According to DFT-r2SCAN, V-substituted Si3Ge (P-4m2, 6.25% of Ge atoms replaced, dopant density 7.5×10²⁰ cm⁻³) (ordered-alloy model, periodic arrangement of neutral dopant atoms, cell size and shape as in the undoped r2SCAN bulk) (remark: not checked against measurements) has a mean linear eigenstrain of the cell of 0.088 %, a strain along the c axis if the cell were allowed to relax of 0.425 %, a lattice strain perpendicular to the c axis upon cell relaxation of -0.081 %, a ratio of linear lattice strain to dopant concentration, ε/N of 1.17 Å³ and a calculated ΔEg from dopant-induced strain only of -0.020 eV. At the DFT-r2SCAN level, Ga-site-doped GaAs (F-43m) with 6.9×10²⁰ Al atoms per cm³ (3.12% of that sublattice) (regularly spaced neutral dopants, constrained to the pristine r2SCAN cell) shows a mean linear eigenstrain of the cell of 0.006 % and a ratio of linear lattice strain to dopant concentration, ε/N of 0.09 Å³.